BaGa2SnSe6 in P1 / r²SCAN / crystallographic density Dx: 5.05 g/cc / energy above the lowest-energy combination of other phases: 27 meV per atom / cohesive energy Ec: 3.61 eV per atom; vs experimental value: BaGa2SnSe6 (trigonal, R3): density = 5.253 g/cm³ (153 K, X-ray density)
GeSi5P4 in Imm2 / r²SCAN / crystallographic density Dx: 2.44 g/cc / energy above the lowest-energy combination of other phases: 75 meV per atom / cohesive energy Ec: 4.15 eV per atom